Simulation summary

| compound | space group | theory | volume per atom [Å³ per atom] |
|---|---|---|---|
| AlSBr | Pmn21 | r2SCAN+D3(BJ) | 26 |